Computed values

According to MACE-MPA-0 (machine-learned potential), Sr2SnNbO6 (P4/mmm) has a shear modulus (VRH average) of 72.06 GPa, a VRH-averaged elastic modulus E of 182.9 GPa, an elastic constant C11 of 227.7 GPa, an elastic constant C12 of 106.4 GPa, an elastic constant C13 of 65.14 GPa and an elastic constant C33 of 259.8 GPa.
At the DFT (PBE) level, Ca1 Ge1 Mo1 O6 (P312) shows a shear modulus (VRH average) of 43.65 GPa, a VRH-averaged elastic modulus E of 114.8 GPa, an elastic constant C11 of 226.4 GPa, an elastic constant C12 of 122.1 GPa and an elastic constant C13 of 53.04 GPa.
At the PET-MAD-S 1.6 (machine-learned potential) level, CdZnS2 (P-4m2) (on the lattice of CdZnSe2) shows a shear modulus (VRH average) of 23.67 GPa, a VRH-averaged elastic modulus E of 57.50 GPa, an elastic constant C11 of 68.75 GPa, an elastic constant C12 of 7.87 GPa, an elastic constant C13 of 23.05 GPa and an elastic constant C33 of 56.70 GPa.
At the MACE-MPA-0 (machine-learned potential) level, Li2 O6 W1 Zr1 (R3) shows a shear modulus (VRH average) of 72.95 GPa, a VRH-averaged elastic modulus E of 179.6 GPa, an elastic constant C11 of 200.1 GPa, an elastic constant C12 of 54.58 GPa, an elastic constant C13 of 70.66 GPa and an elastic constant C33 of 211.4 GPa.